Computed values

Task: estimate the DFT-r2SCAN result for CoGe4IrNi6Si4 (space group Pm) (remark: doubtful: it includes the strain energy of another functional's geometry).
Answer: energy relative to the composition-weighted average of CoNi3Ge2Si2 and IrNi3Ge2Si2 in their Pm forms 0.627 meV/atom